According to r2SCAN+U, Sr₃Ti₂ReO₉ (space group #164) has an energy lowering from the trial's own spin structure to the most stable one found, whether collinear or non-collinear of 17.5 meV per magnetic atom, a stabilisation energy of non-collinear magnetic order at fixed crystal structure of 11.3 meV per magnetic atom, a relative spin angle θ for the closest neighbors that are not collinear of 120 deg, a stabilisation energy of non-collinear magnetic order with respect to the lowest-energy collinear order of 11.1 meV per magnetic atom, a stabilisation energy of non-coplanar magnetic order with respect to the lowest-energy planar or collinear order of 0.0 meV per magnetic atom and a stabilisation of the most favourable collinear or non-collinear magnetic structure with respect to FM of 158 meV per magnetic atom.

According to r2SCAN+U, CuFeSc₂O₅ (space group #187) has an energy lowering from the trial's own spin structure to the most stable one found, whether collinear or non-collinear of 16.5 meV per magnetic atom, a stabilisation energy of non-collinear magnetic order at fixed crystal structure of 21.7 meV per magnetic atom, a relative spin angle θ for the closest neighbors that are not collinear of 120 deg, a stabilisation energy of non-collinear magnetic order with respect to the lowest-energy collinear order of 16.5 meV per magnetic atom, a stabilisation energy of non-coplanar magnetic order with respect to the lowest-energy planar or collinear order of 0.0 meV per magnetic atom and a stabilisation of the most favourable collinear or non-collinear magnetic structure with respect to FM of 253 meV per magnetic atom.

According to r2SCAN+U, K₂NaFe₃O₆ (space group #36) has an energy lowering from the trial's own spin structure to the most stable one found, whether collinear or non-collinear of 17.3 meV per magnetic atom, a stabilisation energy of non-collinear magnetic order at fixed crystal structure of 14.2 meV per magnetic atom, a relative spin angle θ for the closest neighbors that are not collinear of 135 deg, a stabilisation energy of non-collinear magnetic order with respect to the lowest-energy collinear order of 17.3 meV per magnetic atom, a stabilisation energy of non-coplanar magnetic order with respect to the lowest-energy planar or collinear order of 0.0 meV per magnetic atom and a stabilisation of the most favourable collinear or non-collinear magnetic structure with respect to FM of 274 meV per magnetic atom.

According to r2SCAN+rVV10, Mn3N4 (space group P-3m1) has an energy lowering from the trial's own spin structure to the most stable one found, whether collinear or non-collinear of 0.0 meV per magnetic atom, a stabilisation energy of non-collinear magnetic order at fixed crystal structure of 0.0 meV per magnetic atom, a stabilisation energy of non-collinear magnetic order with respect to the lowest-energy collinear order of 0.0 meV per magnetic atom, a stabilisation energy of non-coplanar magnetic order with respect to the lowest-energy planar or collinear order of 0.0 meV per magnetic atom, a stabilisation of the most favourable collinear or non-collinear magnetic structure with respect to FM of 11 meV per magnetic atom and a magnetization allowing for noncollinear spins of 0.51 T.

According to r2SCAN, mullite-type Bi₂Fe₄O₉ has an energy lowering from the trial's own spin structure to the most stable one found, whether collinear or non-collinear of 8.0 meV per magnetic atom, a stabilisation energy of non-collinear magnetic order at fixed crystal structure of 10.2 meV per magnetic atom, a relative spin angle θ for the closest neighbors that are not collinear of 154 deg, a stabilisation energy of non-collinear magnetic order with respect to the lowest-energy collinear order of 8.0 meV per magnetic atom, a stabilisation energy of non-coplanar magnetic order with respect to the lowest-energy planar or collinear order of 0.0 meV per magnetic atom and a stabilisation of the most favourable collinear or non-collinear magnetic structure with respect to FM of 292 meV per magnetic atom.

At the r2SCAN level, FeAl₃N₄ (space group #156) shows an energy lowering from the trial's own spin structure to the most stable one found, whether collinear or non-collinear of 41.6 meV per magnetic atom, a stabilisation energy of non-collinear magnetic order at fixed crystal structure of 58.5 meV per magnetic atom, a relative spin angle θ for the closest neighbors that are not collinear of 120 deg, a stabilisation energy of non-collinear magnetic order with respect to the lowest-energy collinear order of 41.6 meV per magnetic atom, a stabilisation energy of non-coplanar magnetic order with respect to the lowest-energy planar or collinear order of 0.0 meV per magnetic atom and a stabilisation of the most favourable collinear or non-collinear magnetic structure with respect to FM of 606 meV per magnetic atom.

At the r2SCAN+U level, LiMoO₂ (space group #141) shows an energy lowering from the trial's own spin structure to the most stable one found, whether collinear or non-collinear of 0.0 meV per magnetic atom, a stabilisation energy of non-collinear magnetic order at fixed crystal structure of 13.3 meV per magnetic atom, a stabilisation energy of non-collinear magnetic order with respect to the lowest-energy collinear order of 0.0 meV per magnetic atom, a stabilisation energy of non-coplanar magnetic order with respect to the lowest-energy planar or collinear order of 0.0 meV per magnetic atom, a stabilisation of the most favourable collinear or non-collinear magnetic structure with respect to FM of 235 meV per magnetic atom and a magnetization allowing for noncollinear spins of 0.00 T.

At the r2SCAN level, Mg₃NiU₂Ru₃SbO₂₀ (space group #35) shows an energy lowering from the trial's own spin structure to the most stable one found, whether collinear or non-collinear of 0.6 meV per magnetic atom, a stabilisation energy of non-collinear magnetic order at fixed crystal structure of 0.0 meV per magnetic atom, a stabilisation energy of non-collinear magnetic order with respect to the lowest-energy collinear order of 0.6 meV per magnetic atom and a stabilisation energy of non-coplanar magnetic order with respect to the lowest-energy planar or collinear order of 0.0 meV per magnetic atom.

According to r2SCAN+U, MoOF (space group Pmn21) has an energy lowering from the trial's own spin structure to the most stable one found, whether collinear or non-collinear of 0.0 meV per magnetic atom, a stabilisation energy of non-collinear magnetic order at fixed crystal structure of 0.0 meV per magnetic atom, a stabilisation energy of non-collinear magnetic order with respect to the lowest-energy collinear order of 0.0 meV per magnetic atom, a stabilisation energy of non-coplanar magnetic order with respect to the lowest-energy planar or collinear order of 0.0 meV per magnetic atom, a stabilisation of the most favourable collinear or non-collinear magnetic structure with respect to FM of 37 meV per magnetic atom and a magnetization allowing for noncollinear spins of 0.00 T.

According to r2SCAN+U, CuVO₂ (space group #12) has an energy lowering from the trial's own spin structure to the most stable one found, whether collinear or non-collinear of 0.0 meV per magnetic atom, a stabilisation energy of non-collinear magnetic order at fixed crystal structure of 0.0 meV per magnetic atom, a stabilisation energy of non-collinear magnetic order with respect to the lowest-energy collinear order of 0.0 meV per magnetic atom, a stabilisation energy of non-coplanar magnetic order with respect to the lowest-energy planar or collinear order of 0.0 meV per magnetic atom, a magnetization allowing for noncollinear spins of 0.00 T and a resultant moment per magnetic site with spin orientations relaxed of 0.00 μ_B.

At the r2SCAN+U level, TlWO₃ (space group #88) shows an energy lowering from the trial's own spin structure to the most stable one found, whether collinear or non-collinear of 0.0 meV per magnetic atom, a stabilisation energy of non-collinear magnetic order at fixed crystal structure of 0.0 meV per magnetic atom, a stabilisation energy of non-collinear magnetic order with respect to the lowest-energy collinear order of 0.0 meV per magnetic atom, a stabilisation energy of non-coplanar magnetic order with respect to the lowest-energy planar or collinear order of 0.0 meV per magnetic atom, a stabilisation of the most favourable collinear or non-collinear magnetic structure with respect to FM of 0.0 meV per magnetic atom and a magnetization allowing for noncollinear spins of 0.14 T.

According to r2SCAN+U+rVV10, Fe(OH)₃·H₂O (space group #146) has an energy lowering from the trial's own spin structure to the most stable one found, whether collinear or non-collinear of 11.4 meV per magnetic atom, a stabilisation energy of non-collinear magnetic order at fixed crystal structure of 12.2 meV per magnetic atom, a relative spin angle θ for the closest neighbors that are not collinear of 120 deg, a stabilisation energy of non-collinear magnetic order with respect to the lowest-energy collinear order of 11.4 meV per magnetic atom, a stabilisation energy of non-coplanar magnetic order with respect to the lowest-energy planar or collinear order of 0.0 meV per magnetic atom and a stabilisation of the most favourable collinear or non-collinear magnetic structure with respect to FM of 94 meV per magnetic atom.